Simulation summary

LAK on r2SCAN geometries gives an O atom (bonded to 3 In and 1 Zn; 1.90 Å from the defect) at interstitial H (charge -1; as a hydroxyl; nearest metals Zn at 2.5 Å, In at 2.5 Å, In at 2.6 Å, Zn at 2.6 Å and In at 3.6 Å) in low-density amorphous InGaZnO4 (5.24 g/cm³) (remark: such values missed their lab check; a learned potential made the glass; metals trap two of the electrons, and in HSE06 such forms are almost never as stable as charge +1; includes a lasting rearrangement of the glass) an electric quadrupole coupling constant C_Q of the O-17 nucleus of 1.94 MHz.